Simulation summary

Within r2SCAN+rVV10, monolayer WSe2 with an adsorbed Mo_5 cluster (lowest-energy structure lying parallel to the surface) is found to have a shortest Mo-Mo distance within the cluster of 2.06 Å, a shortest distance to a surface Se atom of 2.54 Å, a net Bader charge on the cluster of 0.86 e, a net Hirshfeld spin moment on the cluster of 0.0 μB and an adhesion energy against the free cluster frozen in this shape (positive if bound) of 3.67 eV.

cluster of 4 Mo atoms on Co(0001) (lowest in energy among the heaped or upright isomers) was studied in RPBE, where its shortest Mo-Mo distance within the cluster equals 2.38 Å, its shortest distance to a surface Co atom equals 2.39 Å, its net Bader charge on the cluster equals 0.86 e, its net Hirshfeld spin moment on the cluster equals 0.6 μB and its adhesion energy against the free cluster frozen in this shape (positive if bound) equals 8.91 eV.